Calculated properties

At the transition-state theory on r²SCAN+rVV10 level, the reaction O-[C2H6ClSi]* + MoCl5 → O-MoCl4* + [C2H6ClSi]Cl at a full inhibitor layer of dichlorodimethylsilane (bound by SiMe2Cl2 + H* → SiC2H6Cl* + HCl; 3.6 per nm²), less one molecule per cell, on amorphous Al$_2$O$_3$ with 7.2 OH/nm² (1.11 nm² cell, gas at 10 Pa) (remark: not checked against measurements; an unconfirmed saddle; one patch of a glass that a learned potential made; the separated products may be too high; the slab has a lower form; with estimated vibrations) shows a log10 of the net rate per site in s⁻¹, ignoring competing reactions (250 °C) of -9.7, a log10 of the net rate per site in s⁻¹, ignoring competing reactions (400 °C) of -8.1 and a log10 of the net rate per site in s⁻¹, ignoring competing reactions (550 °C) of -7.0.

At the transition-state theory on optB88-vdW//r²SCAN+rVV10 level, the reaction [C3H7O]* + Ru(EtCp)2 → EtCp* + [C3H7O]Ru(EtCp) (Ru(EtCp)2 = bis(ethylcyclopentadienyl)ruthenium) at a full inhibitor layer of isopropanol (bound by iPrOH → C3H7O* + ½ H2; 5.0 per nm²) on bare TiN(100) (1.78 nm² cell, gas at 10 Pa) (remark: not checked against measurements; from a constrained structure, not a true saddle; its electronic state is in doubt; the final products' energy is unknown; with estimated vibrations) shows a log10 of the net rate per site in s⁻¹, ignoring competing reactions (150 °C) of -97.2, a log10 of the net rate per site in s⁻¹, ignoring competing reactions (250 °C) of -78.8 and a log10 of the net rate per site in s⁻¹, ignoring competing reactions (350 °C) of -66.3.

According to transition-state theory on r²SCAN+rVV10, the reaction Ru(EtCp)2 → C14H17Ru* + H* (by C-H scission; Ru(EtCp)2 = bis(ethylcyclopentadienyl)ruthenium) at a full inhibitor layer of butylphosphonic acid (bound by BuPO3H2 → PC4H10O3* + ½ H2; 5.4 per nm²), less one molecule per cell, on bare W(110) slab (1.48 nm² cell, gas at 10 Pa) (remark: not checked against measurements; an unconfirmed saddle; assumes that the H is carried off; the reference layer relaxed to a lower form; with estimated vibrations) has a log10 of the net rate per site in s⁻¹, ignoring competing reactions (150 °C) of -14.6, a log10 of the net rate per site in s⁻¹, ignoring competing reactions (250 °C) of -12.2 and a log10 of the net rate per site in s⁻¹, ignoring competing reactions (350 °C) of -10.5.

According to transition-state theory on r²SCAN+rVV10, the reaction HfCp(NMe2)3 → C11H22HfN3* + H* (by C-H scission; HfCp(NMe2)3 = (cyclopentadienyl)tris(dimethylamido)hafnium) at a full inhibitor layer of (dimethylamino)trimethylsilane (bound by SiMe3(NMe2) → SiC5H14N* + ½ H2; 1.9 per nm²), less one molecule per cell, on bare Ru(0001) slab (1.57 nm² cell, gas at 10 Pa) (remark: not checked against measurements; assumes that the H is carried off; with estimated vibrations) has a log10 of the net rate per site in s⁻¹, ignoring competing reactions (150 °C) of 4.1, a log10 of the net rate per site in s⁻¹, ignoring competing reactions (250 °C) of 4.1 and a log10 of the net rate per site in s⁻¹, ignoring competing reactions (350 °C) of 4.0.

At the transition-state theory on r²SCAN+rVV10 level, the reaction Mo(CO)6 → Mo(CO)5* + CO* at a full inhibitor layer of 2,2,6,6-tetramethyl-3,5-heptanedione (enol) (bound by Hthd → C11H19O2* + ½ H2; 1.3 per nm²), less one molecule per cell, on bare Mo(110) slab (1.54 nm² cell, gas at 10 Pa) (remark: not checked against measurements; from a constrained structure, not a true saddle; with estimated vibrations) shows a log10 of the net rate per site in s⁻¹, ignoring competing reactions (150 °C) of 4.2, a log10 of the net rate per site in s⁻¹, ignoring competing reactions (250 °C) of 4.1 and a log10 of the net rate per site in s⁻¹, ignoring competing reactions (350 °C) of 4.0.

According to transition-state theory on r²SCAN+rVV10, the reaction [C4H9O3P]H* + HfCl4 → [C4H9O3P]HfCl3* + HCl at a full inhibitor layer of butylphosphonic acid (bound by BuPO3H2 + H* → PC4H10O3* + H2; 5.1 per nm²), less one molecule per cell, on Si(100)-2×1:H, with a single H on every dimer atom (1.18 nm² cell, gas at 10 Pa) (remark: not checked against measurements; from a constrained structure, not a true saddle; the products lie above the transition state; with estimated vibrations) has a log10 of the net rate per site in s⁻¹, ignoring competing reactions (150 °C) of -1.7, a log10 of the net rate per site in s⁻¹, ignoring competing reactions (250 °C) of -1.4 and a log10 of the net rate per site in s⁻¹, ignoring competing reactions (350 °C) of -1.1.

At the transition-state theory on r²SCAN+rVV10 level, the reaction N-H* + MoO2Br2 → N-MoOBr2(OH)* on a-Si$_3$N$_4$ with 4.3 NH$_2$/nm² and 4.3 NH/nm² (1.16 nm² cell, gas at 10 Pa) (remark: this method missed its lab check on sticking probabilities; a lower path may exist; its edge-sharing tetrahedra may be unusually reactive; one patch of a glass that a learned potential made; the product can fall back, so it assumes a further step that takes 1 s; the product is barely a minimum; the slab has a lower form; with estimated vibrations) shows a log10 of the net rate per site in s⁻¹, ignoring competing reactions (150 °C) of -6.8, a log10 of the net rate per site in s⁻¹, ignoring competing reactions (250 °C) of -6.0, a log10 of the net rate per site in s⁻¹, ignoring competing reactions (350 °C) of -7.1 and a log10 of the net rate per site in s⁻¹, ignoring competing reactions (450 °C) of -8.0.

According to transition-state theory on ωB97M-V//r²SCAN+rVV10, the reaction Hf(NMe2)4 → HfC8H24N4(H)* (in which the surface's O-H bond parts, with what it took from the surface in brackets; Hf(NMe2)4 = tetrakis(dimethylamido)hafnium) at a full inhibitor layer of methoxytrimethylsilane (bound by SiMe3(OMe) + H* → SiC3H9* + CH4O; 2.5 per nm²), less one molecule per cell, on amorphous HfO$_2$ with 6.7 OH/nm² (1.19 nm² cell, gas at 10 Pa) (remark: not checked against measurements; from a constrained structure, not a true saddle; one patch of a glass that a learned potential made; the product can fall back, so it assumes a further step that takes 1 s; with estimated vibrations) has a log10 of the net rate per site in s⁻¹, ignoring competing reactions (150 °C) of -4.8, a log10 of the net rate per site in s⁻¹, ignoring competing reactions (250 °C) of -7.8 and a log10 of the net rate per site in s⁻¹, ignoring competing reactions (350 °C) of -9.9.

According to transition-state theory on r²SCAN+rVV10, the reaction C5H9O2* + H2O → tBuCOOH + OH* at a full inhibitor layer of pivalic acid (bound by tBuCOOH + OH* → C5H9O2* + H2O; 2.8 per nm²) on amorphous SiO$_2$ with 4.1 OH/nm² (1.45 nm² cell, gas at 10 Pa) (remark: this method missed its lab check on layers' densities and losses; a higher saddle may lie on the way; one patch of a glass that a learned potential made; the loss may only thin the layer; the slab has a lower form) has a log10 of the net rate per site in s⁻¹, ignoring competing reactions (150 °C) of -2.9, a log10 of the net rate per site in s⁻¹, ignoring competing reactions (250 °C) of -2.3, a log10 of the net rate per site in s⁻¹, ignoring competing reactions (350 °C) of -1.9 and a log10 of the net rate per site in s⁻¹, ignoring competing reactions (450 °C) of -1.5.

According to transition-state theory on optB88-vdW//r²SCAN+rVV10, the reaction HfCp(NMe2)3 → Hf(C5H5)(NMe2)2* + NMe2* (HfCp(NMe2)3 = (cyclopentadienyl)tris(dimethylamido)hafnium) at a full inhibitor layer of 1-hexyne (bound by BuCCH → C6H9* + ½ H2; 6.1 per nm²) on bare Cu(111) slab (1.48 nm² cell, gas at 10 Pa) (remark: not checked against measurements; a surface atom is drawn up, over an unknown barrier; from a constrained structure, not a true saddle; its electronic state is in doubt; the final products' energy is unknown; with estimated vibrations) has a log10 of the net rate per site in s⁻¹, ignoring competing reactions (150 °C) of -47.1, a log10 of the net rate per site in s⁻¹, ignoring competing reactions (250 °C) of -39.1 and a log10 of the net rate per site in s⁻¹, ignoring competing reactions (350 °C) of -33.7.

According to transition-state theory on optB88-vdW//r²SCAN+rVV10, the reaction HfCl4 → HfCl3* + Cl* at a full inhibitor layer of (dimethylamino)trimethylsilane (bound by SiMe3(NMe2) → SiC5H14N* + ½ H2; 1.8 per nm²) on bare Pt(111) slab (1.67 nm² cell, gas at 10 Pa) (remark: not checked against measurements; from a constrained structure, not a true saddle; the inhibitors move aside, over an unknown barrier; the product can fall back, so it assumes a further step that takes 1 s; the top may be a constrained point on the way into the layer; with estimated vibrations) has a log10 of the net rate per site in s⁻¹, ignoring competing reactions (150 °C) of -1.5, a log10 of the net rate per site in s⁻¹, ignoring competing reactions (250 °C) of -3.6 and a log10 of the net rate per site in s⁻¹, ignoring competing reactions (350 °C) of -5.0.

According to transition-state theory on HSE06-D3(BJ)//r²SCAN+rVV10, the reaction MoO2Cl2 → MoO2Cl* + Cl* at a full inhibitor layer of aniline (bound by aniline + OH* → C6H6N* + H2O; 4.3 per nm²) on amorphous InGaZnO$_4$ with 6.9 OH/nm² (1.16 nm² cell, gas at 10 Pa) (remark: not checked against measurements; an unconfirmed saddle; one patch of a glass that a learned potential made; the product can fall back, so it assumes a further step that takes 1 s; the slab has a lower form; with estimated vibrations) has a log10 of the net rate per site in s⁻¹, ignoring competing reactions (250 °C) of -6.5, a log10 of the net rate per site in s⁻¹, ignoring competing reactions (400 °C) of -8.0 and a log10 of the net rate per site in s⁻¹, ignoring competing reactions (550 °C) of -8.9.